Computed values

ScPd₄Ga₃(0001) slab (space group R3) | r²SCAN | surface energy γ 1.5 J/m2
La₃Th₉Sb₁₃Te₃(10-14) slab (space group R3) | r²SCAN+rVV10 | surface energy γ 1.0 J/m2
ScTiCo₆(110) slab (space group Fm-3m) | r²SCAN | surface energy γ 2.2 J/m2
TlNiO3 (space group Pnma), (021) surface | r²SCAN | surface energy γ 1.2 J/m2